First-principles data

clean C54-TiSi₂(001) surface, reaction MoCl5 → MoCl4* + Cl* at a full inhibitor layer of acetic acid (bound by AcOH → C2H3O2* + H*; 3.2 per nm²), less one molecule per cell,, 1.57 nm² surface unit cell; rev-vdW-DF2//r2SCAN+rVV10 (remark: not checked against measurements; the slab has a lower form); transition-state energy (relative to the separated reactants) -4.05 eV; shift of the transition-state energy by the inhibitor (inhibited less uninhibited surface, each at its best site) 2.75 eV; reaction energy (from the separated reactants to the adsorbed products) -4.62 eV
zinc-blende Ge₀.₅Si₀.₅, Nb_Ge; r²SCAN; distance from the Nb atom to its nearest neighbour, Si (charge +1) 2.46 Å; displacement of the Nb atom from the lattice site (charge +1) 0.89 Å; distance from the Nb atom to its nearest neighbour, Si (charge 0) 2.47 Å; displacement of the Nb atom from the lattice site (charge 0) 0.32 Å; distance from the Nb atom to its nearest neighbour, Si (charge -1) 2.47 Å; displacement of the Nb atom from the lattice site (charge -1) 0.13 Å
clean (110)-oriented GaAs surface, O atom (bonded to Mo, and to Ga of the surface; one of 2 alike) of intact adsorbed MoO2Cl2, θ = 0.74 nm⁻²; PBEsol ΔSCF on r2SCAN+rVV10 geometries (remark: its lab check passed, but had no case like this; less sure, as electrons probably drifted into a level that the hole pulls down); core-level O 1s binding energy (from the vacuum level of the adsorbate-free surface, calibrated to one measured line) 536.07 eV
decomposition step of surface-bound cyclic CH₂CHCHCHCH₂CHCHCH to cyclic CCHCH₂CHCHCHCH₂CH plus adsorbed H on Rh(111); harmonic transition-state theory on rev-vdW-DF2 (remark: this method missed its lab check on barriers); log10 of the forward rate constant in s⁻¹ (200 °C) 8.6; log10 of the forward rate constant in s⁻¹ (300 °C) 9.4; log10 of the forward rate constant in s⁻¹ (400 °C) 10.0; log10 of the backward rate constant in s⁻¹ (300 °C, per site at unit coverages) 8.7
a-SiOCN containing 11 at.% H (Si₄₀O₄₀N₁₈C₁₀H₁₄ cell), reaction Si-O + H2 → Si-H + H-O of one molecule with one Si-O bond, one 1.67 Å bond screened for a low transition-state energy, first shell of attacked Si: 3 O and 1 C, of leaving O: 2 Si at 158° from the bond, results at the TS geometry; r2SCAN+rVV10 (remark: the glass is a bond-switching model; other bonds change too; the highest of 2 saddles); Bader charge of the attacked Si 3.05 e; Bader charge of the leaving O -1.52 e; Bader charge of the molecule's attacking H -0.69 e; Bader charge of the transferred H 0.66 e
SiO2 (P3121), α-quartz structure, in biaxial tension in (11-20), equal strains in the plane, free along its normal; r²SCAN (remark: past the first instability in r2SCAN); in-plane normal stress (along [1-100], at the highest stress, positive in tension) 46.4 GPa; in-plane normal stress (perpendicular to [1-100] in the plane, at the highest stress, positive in tension) 40.5 GPa; shortest Si-O distance (among the unstrained crystal's neighbours, at the highest stress) 1.69 Å; longest Si-O distance (among the unstrained crystal's neighbours, at the highest stress) 1.87 Å
gaseous IrH2, name: iridium dihydride; ωB97M-V//ωB97X-D3(BJ) (remark: a ground state's spin is unsure); change in the anion's energy on relaxing from the neutral's geometry 0.00 eV
ligand redistribution TaCl₅(g) + Al(CH₃)₃(g) → Ta(CH₃)Cl₄(g) + Al(CH₃)₂Cl(g); ωB97X-D3(BJ); Ta-C distance (new bond in the first product) 2.13 Å; Ta-C Mayer bond order (new bond in the first product) 1.11; Hirshfeld charge on the Ta in the first product 0.63 e; Al-Cl distance (new bond in the second product) 2.11 Å; Al-Cl Mayer bond order (new bond in the second product) 1.14; Hirshfeld charge on the Al in the second product 0.58 e
Si₂₂C₂₂O₃₃H₆₆ model of organosilicate glass (SiCOH) with a methyl-to-silicon ratio of 1, reaction Si-CH3 + NH3 → Si-NH2 + CH4 of one molecule with one Si-CH3 bond, one representative site, d(Si–C) = 1.84 Å, attacked Si bound to 3 O + 1 C, leaving C to 3 H + 1 Si, ∠Si–C–X = 109°, 111°, 113°; r2SCAN on r2SCAN+rVV10 geometries (remark: not checked against measurements; the glass is a bond-switching model; other bonds change too); energy of the molecule beside the bond before it reacts (relative to the free gas and the empty glass) 0.59 eV
polar orthorhombic (Pca21) HfO₂ with Ca on 3.12% of the cation sites and compensating vacancies on 1.56% of the O sites, (111) thin film, in-plane biaxial strain -3%, one Hf₃₁CaO₆₃ quasirandom supercell, homogeneous ferroelectric switching along the polar/spacer layer-exchange path; r2SCAN+rVV10 (remark: not checked against measurements); switching barrier 49.6 meV per formula unit; energy of the reversed state relative to the start, with the dopants left in place 34.4 meV per formula unit; spontaneous polarization (half the charge switched along c) 54.6 μC/cm²; spontaneous polarization (normal to the film) 32.9 μC/cm²
hydrogenated amorphous SiCN with 39 atomic percent hydrogen (simulated as Si₃₆N₂₂C₂₈H₅₄), reaction Si-N + HBr → Si-Br + H-N of one molecule with one Si-N bond, at one 1.77 Å bond picked as typical, with the attacked Si bonded to 1 N and 3 C, and the leaving N to 3 Si at angles of 113° and 119° to the bond, with the molecule beside it, before it reacts; r2SCAN+rVV10 (remark: the glass is a bond-switching model; the molecule is no longer intact at the start); Bader charge of the attacked Si 2.82 e; Bader charge of the leaving N -2.05 e; Bader charge of the molecule's Br -0.75 e; Bader charge of the transferred H 0.46 e
antipolar orthorhombic (Pbca) HfO2 with Ce on 9.38% of the cation sites, stress-free, one quasi-random Hf29Ce3O64 cell; HSE06 on r2SCAN+rVV10 geometries (remark: not checked against measurements); calculated band gap (counting any defect levels) 4.07 eV
otherwise clean GaN(10-10), reaction Zn(C2H5)2(g) + NH2* → NH(ZnC2H5)* + C2H6(g) (exchange with a surface group; the two bonds swap partners) at a surface Ga atom, a neighbouring N bears H, 1.32 nm² cell; rev-vdW-DF2//r2SCAN+rVV10 (remark: not checked against measurements); adsorption energy before reaction (negative if bound) -0.95 eV; reaction energy (from the separated reactants to the separated products) -1.41 eV; reaction energy (from the separated reactants to the adsorbed products, before desorption) -1.71 eV; desorption energy of the gaseous product 0.30 eV
hexagonal Ru (P6₃/mmc, No. 194), Sn_Ru; RPBE + defect scattering theory; residual resistivity in the dilute limit (averaged over directions) 7.99 μΩ cm per at.%
(100)-oriented orthorhombic Hf₀.₅Zr₀.₅O₂ on amorphous SiO₂, O atom (bonded to 2 Hf at 2.13 to 2.22 Å and 2 Zr at 2.20 to 2.26 Å; 4.9 Å from the defect's centre; 2.4 Å into the orthorhombic Hf0.5Zr0.5O2 from the interface) at an O vacancy (charge 0; 2.1 Å into the amorphous SiO2 from the interface) in a stack; r2SCAN ΔSCF on HSE06 geometries (remark: atoms' shifts narrowly missed their lab check; one small model of the interface; the alloy is an ordered stand-in); core-level O 1s binding-energy shift (relative to the same atom without the defect) -0.02 eV
clean Mo(110), bis(ethylbenzene)molybdenum adsorbed on a full inhibitor layer of acetylacetone (enol) (bound by Hacac → C5H7O2* + ½ H2; 3.3 per nm²), less one molecule per cell,, 1.54 nm² periodic slab, gas held at 10 Pa; transition-state theory on r2SCAN+rVV10 (remark: not checked against measurements; with estimated vibrations); log10 of the equilibrium fractional coverage by the intact molecule, ignoring reactions (250 °C) -6.4
wurtzite GaN doped with 20.8% B on the cation sites, cell and ions relaxed to zero stress, single Ga₃₈B₁₀N₄₈ SQS cell; LDA (remark: the same calculation in HSE06 missed its lab check); calculated band gap (counting any defect levels) 2.65 eV
amorphous InGaZnO4 of low density (4.75 g/cm³), O atom (neighbours Ga at 1.81 Å (which has 4 O), Ga at 1.89 Å (4 O), Zn at 2.04 Å (4 O)), defect-free, quenched sample 4, 1 eV broadening, energy scale calibrated to ZnO's measured peak; r2SCAN with a full core hole (remark: not checked against measurements; a learned potential made the glass); peak cross-section of the O K-edge absorption (the only peak) 1.36 Mb
gaseous Fe(NO)⁺, triplet, cation of: nitrosyliron; r2SCAN-D4//ωB97X-D3(BJ); electronic energy of the quintet relative to the triplet 0.75 eV
polar orthorhombic (Pca21) ZrO2 with Zn on 3.12% of the cation sites and Mo on 3.12% of the cation sites, stress-free, one quasi-random Zr30ZnMoO64 cell, single domain, axis 1 the long one and 3 along the polarization as counted from fluorite; r²SCAN (remark: not checked against measurements); piezoelectric constant d33 -2.9 pm/V; piezoelectric constant d31 -12.1 pm/V; piezoelectric constant d32 -3.9 pm/V; piezoelectric constant d15 -6.7 pm/V; piezoelectric constant d24 8.3 pm/V; piezoelectric constant d33,f of a clamped film (along c) -6.23 pm/V
isolated neutral Si–V diatomic system, pair energy minus the sum of the isolated-atom energies, lowest state found; scalar-relativistic MP2 (remark: not checked against measurements); interaction energy (0.45 Å apart) 937.5 eV; interaction energy (0.5 Å apart) 696.4 eV; interaction energy (0.6 Å apart) 414.8 eV; interaction energy (0.7 Å apart) 265.8 eV; interaction energy (0.8 Å apart) 172.7 eV; interaction energy (0.9 Å apart) 108.1 eV
clean Cu(111), reaction Ta(NMe2)5 → Ta(NMe2)4* + NMe2* (Ta(NMe2)5 = pentakis(dimethylamido)tantalum) at a full inhibitor layer of butanethiol (bound by BuSH → C4H9S* + ½ H2; 6.1 per nm²), 1.48 nm² periodic slab, gas held at 10 Pa; transition-state theory on rev-vdW-DF2//r2SCAN+rVV10 (remark: not checked against measurements; a higher saddle may lie on the way; a surface atom is drawn up, over an unknown barrier; from a constrained structure, not a true saddle; with estimated vibrations); log10 of the rate constant of the reaction from the adsorbed state in s⁻¹ (250 °C) -15.0
CoSi (P213), free-standing 1.31 nm thick (100) film, 24 atomic layers, both faces Co/Si-terminated and cut 0.87 Å above the next Co/Si layer, 300 K, current along the less conductive in-plane <100> axis; RPBE on rescaled r2SCAN geometries (remark: not checked against measurements; functionals differ widely on its moments); ballistic conductance per width 3.81 G₀/nm; ballistic conductance per cross-sectional area 0.221 ×10¹⁵ S/m²; ratio to the bulk's ballistic conductance per area 2.93; ratio to the bulk's conductivity (at the same constant relaxation time) 2.52; share of the ballistic conductance in the better-conducting spin channel 50 %
gaseous CrOF3, name: trifluorooxochromium; ωB97X-D3(BJ); zero-point energy 0.286 eV; lowest harmonic wavenumber 91 cm-1; highest harmonic wavenumber 1192 cm-1
process [GeF₂(OH)₂(H₂O)₂](aq) → [GeF₂(OH)₂(H₂O)](aq) (octahedral singlet to trigonal bipyramidal singlet), mass-balanced with liquid-phase water; ωB97M-V/SMD//B3LYP-D4 with no outer waters (remark: not checked against measurements); standard Gibbs energy change at 25 °C -16.9 kJ/mol
*Al(CH₃)ClF → *Al(CH₃)Cl + *F on the Al/Ir-terminated IrAl(110) facet; optB88-vdW//rev-vdW-DF2 (remark: the same calculation in rev-vdW-DF2 missed its lab check); activation barrier from the adsorbed reactant 1.08 eV; energy of the transition state relative to the gas-phase reactant -1.01 eV
B4 ZnO, (Li_Zn + F_O) complex, charge 0, atom: F with 3 Zn at 2.11 to 2.14 Å and 1 Li at 2.12 Å, part of the defect; r²SCAN; Bader charge of F (ground state) -0.81 e
(Sc, Ta) co-doped rutile TiO₂ with 4 Sc and 4 Ta on Ti sites in 8 formula units, most favorable arrangement found, cell and ions relaxed, space group P4̄21m, axes referred to ideal rutile, a ≤ b; PBEsol on r2SCAN+rVV10 geometries (remark: not checked against measurements); mean Born effective charge of Sc along a 4.04 e; mean Born effective charge of Sc along b 4.04 e; mean Born effective charge of Sc along c 5.12 e; mean Born effective charge of Ta along a 7.14 e; mean Born effective charge of Ta along b 7.14 e; mean Born effective charge of Ta along c 7.26 e
polar orthorhombic (Pca21) ZrO2 with Ge on 12.5% of the cation sites, with the dopants filling adjacent cation planes in turn, normal to the polar phase's a axis, stress-free, Zr28Ge4O64 cell, uniform polarization reversal with the polar and spacer layers swapping roles; LDA (remark: not checked against measurements); switching barrier 20.7 meV per formula unit; energy of the reversed state relative to the start, with the dopants left in place 3.0 meV per formula unit; spontaneous polarization (half the charge switched along c) 40.5 μC/cm²
aqueous hydrolysis of the Si-O bond of SiF₃-OSi(NH₂)₃ (SiON cluster model) assisted by H₃PO₄, 3 additional explicit H₂O, etchant at 1 mol L⁻¹, associative reaction path; ωB97M-V/SMD//B3LYP-D4 (remark: this method missed its lab check); electronic energy of the reactant complex relative to the separated reactants -67.7 kJ/mol; electronic energy of the first intermediate relative to the separated reactants (adduct) -91.8 kJ/mol; electronic energy of the second transition state relative to the separated reactants (Si-O forms) -72.4 kJ/mol; electronic energy of the second intermediate relative to the separated reactants (adduct) -110.9 kJ/mol; electronic energy of the third transition state relative to the separated reactants (H transfer) -106.0 kJ/mol; electronic energy of the third intermediate relative to the separated reactants (adduct) -108.5 kJ/mol
LiF surface with (100) orientation, ligand transfer F* + AlCl(CH3)2 → CH3* + AlFCl(CH3), which hands CH3 to a top Li atom (originally bonded to 5 F), surface unit cell of 1.18 nm²; r2SCAN+rVV10; C-Li distance at the transition state (a bond that the reaction forms) 2.79 Å; Al-F distance at the transition state (a bond that the reaction forms) 1.88 Å; Al-C distance at the transition state (a bond that the reaction breaks) 2.58 Å; F-Li distance at the transition state (a bond that the reaction breaks) 4.59 Å; lower bound on the transition state's imaginary frequency 183 cm-1
Co(CO)₂(NO)(ads) on CoAl(110) with Al/Co termination; rev-vdW-DF2; N-O bond length within the adsorbate 1.16 Å